Calculated properties

Q: What does DD-PBE0 give for Ga<sub>3</sub>AlAs<sub>4</sub> [Fmm2, No. 42]?
A: The calculated bandgap energy is 1.35 eV.
When Ga0.75Al0.25As (alloy, F-43m) is measured, the band gap is 1.81 eV (film, 300 K, direct, reflectivity).